First-principles data

According to r2SCAN (VASP, relaxed, cutoff ev: 500), C for Si in plane 4 (site 1, with 2 Ge and 2 Si as neighbours) at a contact of amorphous Ti0.62(Si,Ge)0.38 on Si0.5Ge0.5, sample 1 has a segregation energy from the bulk of 0.03 eV, a shift of the electron barrier of -0.026 eV and a volume added by the dopant of -15.3 Å³.